Calculated properties

- C–H scission of CpH* to (Cp)* and H* over the CoSi2(110) facet terminated by cobalt and silicon: r2SCAN+rVV10//rev-vdW-DF2 (remark: the same calculation in rev-vdW-DF2 missed its lab check) activation barrier from the adsorbed reactant 0.87 eV, energy of the transition state relative to the gas-phase reactant -1.03 eV
- reaction cod* → cyclo[CCH2CH2CHCHCH2CH2CH]* + H* on Al-terminated θ-CuAl2(001), cod: 1,5-cyclooctadiene: optB88-vdW//rev-vdW-DF2 (remark: the same calculation in rev-vdW-DF2 missed its lab check) activation barrier from the adsorbed reactant 1.39 eV, energy of the transition state relative to the gas-phase reactant 0.02 eV